Computed values

crystal, theory, remark, migration barrier of the Co interstitial or interstitialcy (along [001]) [eV], migration barrier of the Co interstitial or interstitialcy (along [1-30]) [eV]
Co diffusion along the Σ5 (310)[001] symmetric tilt grain boundary in bcc Nb, RPBE, "the same calculation in r2SCAN missed its lab check; metastable, as the host can rebuild around the defect", 0.09, 0.09